First-principles data

| compound | space group | case | method | remark | cell volume per atom [Å³ per atom] |
|---|---|---|---|---|---|
| monoclinic Ca3Pt6ScY2 | C2 | - | DFT (PBEsol) | - | 21.1 |
| rhombohedral F6LuRh | R-3 | - | r2SCAN meta-GGA | doubtful: two programs disagree under PBEsol | 14.3 |
| orthorhombic BaCa2O3 | Immm | - | DFT-LDA | - | 15.4 |
| trigonal S2Se4Ti3 | P3m1 | (0001) biaxial strain, ε = +1% | optB88-vdW | - | 21.9 |
| Zr2AlSi2 | Immm | - | r²SCAN+SOC | - | 17.2 |
| tetragonal BiSe4Tl3 | I4/mmm | - | DFT-LDA | - | 26.5 |
| tetragonal Fe4Si3Zr | P4/mmm | - | SevenNet-0 (machine-learned potential) | - | 11.9 |
| trigonal AgF6GaIn2 | P-3m1 | - | r²SCAN+SOC | - | 18.1 |
| tetragonal BeS2Zn | I-42d | - | DFT (PBEsol) | - | 16.5 |
| tetragonal AgCuHgS4Sn | I-4 | - | HSE06 hybrid DFT | - | 23.2 |
| Ta2MoAu | Fm-3m | - | DFT (PBEsol) | - | 16.9 |
| orthorhombic AgCs2Sb | Cmcm | - | GAM | - | 47.6 |
| orthorhombic O4PdSr2 | Cmmm | - | DFT (PBEsol) | - | 16.5 |
| orthorhombic AgPdScY | Amm2 | - | r2SCAN meta-GGA | - | 21.5 |
| trigonal MoO8WZr | P3m1 | - | PET-OMat-S+D3(BJ) (machine-learned potential) | - | 16.9 |
| monoclinic Hf2Ir6Pt3Zr | C2/m | - | r2SCAN meta-GGA | - | 15.6 |